Simulation summary

## gas-phase reaction TiCl2(OiPr)2 → TiCl(OiPr)2 + Cl
a collision-limit estimate on PBE0-D3(BJ) results
remark: not checked against measurements
upper limit of log10 k∞ (k∞ in s⁻¹) at 200 °C: -27.1
upper limit of log10 k∞ (k∞ in s⁻¹) at 300 °C: -19.3
upper limit of log10 k∞ (k∞ in s⁻¹) at 400 °C: -13.9

## HCl-induced Zr–N bond rupture in the oxidized zirconium nitride surface model ZrF3-NHZr(OH)3 under aqueous conditions, 3 further explicit waters, etchant at 1 mol/L, its parts already together, a path on which the metal first binds the new group
ωB97M-V/C-PCM//B3LYP-D4 results
remark: this method missed its lab check; includes the metal's uptake of water; the metal may hold too few waters; forms with a further bridge, which can be much lower, were left out
ΔGRC relative to isolated reactants (T = 25 °C): -205.2 kJ/mol
relative Gibbs energy of TS1 (Zr-Cl formation, 25 °C, separated reactants taken as zero): -173.0 kJ/mol
G_rel of the intermediate after coordination of a new non-water ligand to the metal and before bond cleavage (25 °C, reference: separated reactants): -251.5 kJ/mol
Gibbs free energy of TS2 (Zr–N bond cleavage) relative to the separated reactants at 25 °C: -176.2 kJ/mol
free energy of the product complex with respect to the isolated reactants at 25 °C: -277.5 kJ/mol

## one Hf atom on free-standing monolayer 1H-MoS2 with a vacancy of one Mo and all its six S neighbours
HSE06+rVV10 on r2SCAN+rVV10 geometries results
remark: not checked against measurements; may not be converged; the empty opening is metastable; leaving the opening costs more; this method shows no barrier at that structure
ΔE‡ for passage through the sheet, relative to the landing site: -0.17 eV

## gold in place of an tungsten atom in amorphous WN, mean over sites
RPBE on r2SCAN geometries results
remark: not checked against measurements; a learned potential made the glass; some hops differ from the host atom's; only 2 sites gave a value; sites were chosen for an easy hop of the host's atom
energy gained on bringing a W vacancy from far away to a neighbouring site: -0.44 eV

## the gas-phase dissociative ionization e⁻ + Ir(MeCp)(chd) → Ir(chd)⁺ + MeCp + 2 e⁻, chd: 1,3-cyclohexadiene
ωB97M-V//ωB97X-D3(BJ) results
remark: not checked against measurements
thermochemical threshold Eth(0 K): 11.54 eV

## gas-phase dissociative electron attachment e⁻ + Sc(SiMe3)Cl2 → ScCl2⁻ + SiMe3
r2SCAN-D4//ωB97X-D3(BJ) results
remark: not checked against measurements
thermochemical threshold Eth(0 K): 0.74 eV

## C6H6 adsorbate on Ru(10-11)
detailed balance with unit sticking on r2SCAN+rVV10//rev-vdW-DF2 results
remark: the same calculation in rev-vdW-DF2 missed its lab check on binding energies
desorption rate constant at 200 °C, log10(k/s⁻¹): -15.8
desorption rate constant at 300 °C, log10(k/s⁻¹): -10.0
desorption rate constant at 400 °C, log10(k/s⁻¹): -6.0

## (2×2)-O_fcc/Ir(111) at θ_O = 0.25, Ge atom (in ClGe; bonded to Cl, and to 3 Ir of the surface) of reacted GeCl4 (split into ClGe (on Ir) and 3 × Cl (on Ir)), coverage 0.98 per nm²
RPBE ΔSCF on r2SCAN+rVV10 geometries results
remark: its lab check passed, but had no case like this; a 3p hole stands in for the 3d one; other products may be lower
EB(Ge 3d5/2) (EF = 0, calibrated to one experimental line): 29.65 eV

## gaseous Mo(NtBu)(OH)2⁻, doublet, anion of: (tert-butylimido)dihydroxomolybdenum
ωB97X-D3(BJ) results
Mo–N separation: 1.732 Å
r(Mo-O) (center to ligand): 1.960 Å
bond angle ∠(N–Mo–O): 121 °
angle O-Mo-O: 118 °

## stack of α-In2Se3 (fourfold side down), α-In2Se3 (fourfold side down) and α-In2Se3 (fourfold side up) (bottom to top) in AbBcA BaAcB AcBbA stacking, sites lettered from the bottom, anions in capitals
rev-vdW-DF2 with spin-orbit coupling results
remark: not checked against measurements; rough, as the gap is nearly or fully closed
energy of the top of the valence band measured from the vacuum level on the upper side, at 0.38 of the distance from Γ to K: -5.164 eV
projected weight of the highest-energy valence band state on layer 1 from the bottom: 0.00 %
projected weight of the highest-energy valence band state on layer 2 from the bottom: 57 %
projected weight of the highest-energy valence band state on layer 3 from the bottom: 43 %
conduction band edge Ec at 0.04 of the Γ–K distance from the zone center, relative to the vacuum level on the upper side: -5.210 eV
contribution of layer 1 from the bottom to the conduction band minimum: 15 %

## SrTiO3 (amorphous), reaction Ti-O + H2O → Ti-OH + H-O of one molecule with one Ti-O bond, at one 1.96 Å bond picked for a low product, with the attacked Ti bonded to 5 O, and the leaving O to 2 Ti and 1 Sr at angles of 103° and 121° to the bond
r2SCAN+rVV10 results
remark: a learned potential made the glass; other bonds change too; the attacked bond doesn't fully break
ZPE correction to the barrier measured from the separated reactants (free gas and empty glass): -0.01 eV
ZPE(products) − ZPE(free reactant molecule) − ZPE(empty glass): 0.10 eV

## clean In2O3(111), bixbyite (D5_3) structure, reaction In* + 3 HCl(g) + 2 CH3CN(g) → In vacancy holding 3 H + InCl3(CH3CN)2(g) at a top In atom (originally bonded to 5 O), 1.78 nm² cell
rev-vdW-DF2//r2SCAN+rVV10 results
remark: not checked against measurements
ΔE_overall per atom removed: -2.50 eV

## reaction MoF5(OH)(g) + e⁻ → MoF4(OH)⁺(g) + F⁻(g) + e⁻
ωB97M-V//ωB97X-D3(BJ) results
remark: not checked against measurements; a structure keeps a stray imaginary mode
thermochemical threshold Eth(0 K): 9.66 eV

## free pair of neutral manganese atoms, lowest electronic state found, relative to the separate atoms
scalar-relativistic r2SCAN results
remark: not checked against measurements
interaction energy ΔE_int at 1.1 Å: 29.17 eV
interaction energy ΔE_int at 1.2 Å: 15.70 eV
interaction energy ΔE_int at 1.3 Å: 8.404 eV
interaction energy ΔE_int at 1.4 Å: 4.777 eV
interaction energy ΔE_int at 1.5 Å: 3.229 eV
interaction energy ΔE_int at 1.6 Å: 2.670 eV

## wurtzite AlN with 16.7% Mg and 16.7% Sn on the cation sublattice, stress-free, one quasi-random Al32Mg8Sn8N48 cell
HSE06 results
remark: the same calculation in r2SCAN+rVV10 missed its lab check
k_t²: 7.8 %

## one Mo atom on free-standing pristine graphene, where it lands
r2SCAN+rVV10 results
Bader partial charge of molybdenum: 0.21 e
Hirshfeld spin moment of Mo: 5.42 μ_B
total magnetisation: 6 μ_B
shortest molybdenum–carbon distance: 2.56 Å